We ran HSE06 hybrid DFT on V_As+O near the interface of Al$_2$O$_3$ and Ga-terminated GaAs(001) (1.7 Å into the GaAs from interface 1, the upper cation-terminated (001) face of GaAs against Al2O3) (remark: one site in one model; this method missed its lab check) and found that its Fermi level position above the GaAs VBM where the stable charge state changes between +1 and -1 is 1.00 eV. We ran TASK on Ga on As's site near the interface of HfO2 on GaAs(110) (5.2 Å into the GaAs from interface 1, the upper (110) face of GaAs against HfO2, at a site bonded to 4 Ga) (remark: one site in one model; one charge is only metastable; its depth differs with its charge; the same calculation in HSE06 missed its lab check) and found that its Fermi level position above the GaAs VBM where the stable charge state changes between +2 and +1 is -0.35 eV.